{"compound": "Co replacing Si at the coincidence heterointerface of the tetragonal polymorph of MoSi2, (110) face, and the Ti-terminated (111) face of TiN", "system": "substituting on the most compressed Si site, one solute atom per 0.71 nm², matched at 4:9 surface cells, rotated by 0.1°, TiN strained by 0.9% and 0.6%", "method": "r²SCAN", "remark": "not checked against measurements; an idealized interface, with no sites tried inside the TiN", "segregation energy from a substitutional site in bulk MoSi2 (negative if bound) [eV]": -0.57}
{"compound": "MoSi2 (C11b), (112)[1-10] symmetric tilt GB, Mg on Mo site", "system": "solute concentration at the boundary of 1 atom/0.82 nm²", "method": "PBEsol", "remark": "not checked against measurements", "segregation energy from a substitutional site in bulk MoSi2 (negative if bound) (most stable site) [eV]": -1.14}
{"compound": "Al substituting for Si at the coincidence interface of tetragonal MoSi2(110) with bcc Ta(110)", "system": "area per solute 1.06 nm², surface cell ratio 3:7, relative rotation 24.7°, residual Ta strain 1.4% / -3.1%", "method": "r²SCAN", "remark": "not checked against measurements; an idealized interface, with no sites tried inside the Ta", "segregation energy from a substitutional site in bulk MoSi2 (negative if bound) (most stable site) [eV]": 0.16}
{"compound": "Ti substituting for Mo at the coincidence interface of tetragonal MoSi2(110) with Si-terminated 3C-SiC(111)", "system": "substituting on the most compressed Mo site, one solute atom per 0.71 nm², matched at 4:9 surface cells, rotated by 0.1°, SiC strained by -2% and -2.3%", "method": "r²SCAN", "remark": "not checked against measurements; an idealized interface, with no sites tried inside the SiC", "segregation energy from a substitutional site in bulk MoSi2 (negative if bound) [eV]": 0.18}
{"compound": "substitutional Al on an Mo site at the coincidence interface between tetragonal MoSi2(110) and Ti(0001)", "system": "solute at the most open Mo position (substitutional), 0.71 nm² per solute, 4:9 matched surface cells, 0.1° in-plane twist, 2.8% and 2.5% strain on Ti", "method": "r²SCAN", "remark": "not checked against measurements; an idealized interface, with no sites tried inside the Ti", "segregation energy from a substitutional site in bulk MoSi2 (negative if bound) [eV]": -2.53}
{"compound": "S atom replacing Mo at the coincident-lattice interface between tetragonal MoSi2(110) and the O-terminated (0001) face of α-quartz SiO2", "system": "Γ = 1/1.59 atoms/nm², 9:7 interface supercell, twisted by 19°, SiO2 lattice strained 4.4% and 4%", "method": "RPBE", "remark": "not checked against measurements; an idealized interface, with no sites tried inside the SiO2; the partner has distorted", "segregation energy from a substitutional site in bulk MoSi2 (negative if bound) (most stable site) [eV]": -5.95}